First-principles data

TiSSe (P-3m1) was studied in rev-vdW-DF2, where its V/N equals 20.0 Å³/atom.